Simulation summary

calcite-type CrBO$_3$ by GW (G0W0@r2SCAN) -> abs(E$_{CBM}$↑ − E$_{CBM}$↓) 0.35 eV
nickel hexafluorosilicate in R-3 by GW (G0W0@r2SCAN) -> abs(E$_{CBM}$↑ − E$_{CBM}$↓) 1.28 eV